Simulation summary

formula & symmetry & system & functional & softest optical mode frequency at q = 0 (negative if unstable) [cm⁻¹] \\
\hline
MgIn$_{3}$ intermetallic & Pm$\bar{3}$m & - & r2SCAN & 61.29 \\
cadmium magnesium telluride CdMgTe$_{2}$ & P3m1 & - & PBEsol & 31.36 \\
Sn$_{2}$CGe & P$\bar{4}$m2 & - & PET-OMAD-S (machine-learned potential) & 36.70 \\
Cd$_{2}$SeTe & P$\bar{4}$m2 & - & PBEsol & 37.42 \\
NbNiAl$_{2}$ intermetallic & I$\bar{4}$m2 & -1.5% biaxial strain in the (001) plane & PBEsol & 132.7 \\
MgCd$_{2}$S$_{2}$Se & P3m1 & - & PBEsol & 34.29 \\
ZrPI & - & sheet, +3% biaxial strain in its plane & PET-MAD-S 1.6 (machine-learned potential) & 79.07 \\
potassium lithium germanide KLiGe$_{2}$ & Imm2 & - & PBEsol & -27.37 \\